DFT results

Formula	Space group	Functional	Remark	Result
Sc₂S₃	C2/c	r²SCAN	-	atomic volume 21 Å3/atom
Pt₈AgAu	P2/m	PBEsol	without LO-TO splitting	maximum zone-center phonon frequency (no LO-TO splitting) 209 cm-1